{"formula": "F-43m AlP with [Cd_Al] = 1.5×10²¹ cm⁻³ (6.25% of Al sites)", "case": "periodic array of neutral dopants, at the undoped r2SCAN lattice, no spin-orbit coupling", "xc": "LAK on r2SCAN geometries", "remark": "not checked against measurements; the mass is rough, as the band is strongly mixed", "Fermi-surface band velocity as a fraction of the undoped band's, corrected for folding by the dopant superlattice": 0.93}